- cubic perovskite rubidium magnesium fluoride: r2SCAN, of the electrons alone, at long wavelengths refraction index 1.464, refractive index anisotropy (Δn) 0.000
- hexagonal ThScB4 (space group P6/mmm): PBEsol ΔE_f -0.7 eV/atom